First-principles data

crystal  symmetry  system  method  remark  electron effective mass [m_e]
PdK2Br4  P4/mmm, tetragonal  -  LDA  -  0.70
Al2AsPO8  I-4, tetragonal  -  revTPSS  -  0.72
BiInSe3  C2/m  -  PBE+D3(BJ)  -  0.32
WSSe  P-3m1  sheet, 3 layers  LDA  -  0.55
MgCd2Zn2Te5  R3m  -  r²SCAN+D3(BJ)  -  0.12
SnZrBa2O6  Fm-3m, cubic  -  PBEsol  -  0.46
Na6S5O  P31m  -  r2SCAN  -  0.38
SnO  Pmn2_1, orthorhombic  sheet, 2 layers  LDA  -  0.44
InAlSc3N5  Imm2, orthorhombic  -  PBE  doubtful  0.40
GaIn2Sc3N6  R3, rhombohedral  -  PW91  -  0.20
GaIn5Se5S  Cm, monoclinic  sheet, 1 layer  LDA  -  0.17
ScBi2SbTe6  Cm  sheet, 1 layer  WC  -  0.17